{"formula": "SrAs2O4", "sg": "C2/m", "xc": "r2SCAN+rVV10", "hole mass (along b) [m_e]": 0.51, "hole mass (at 19° from [101]) [m_e]": 19, "hole mass (at 31° from [10−1]) [m_e]": 24}